Formula  Space group  System  Theory  Volume [Å³ per atom]
Cs2KRbTe2  P-4m2, #115  -  MACE-MPA-0 (machine-learned potential)  54.4
Sr2CdPbS4  P2/m, #10  -  PET-OMAD-S (machine-learned potential)  24.7
BSi2P  I-42d, #122  12 GPa  DFT-PBEsol  13.9
SnC  P3m1  +1.6% biaxial strain in the (0001) plane  MACE-MPA-0 (machine-learned potential)  16.5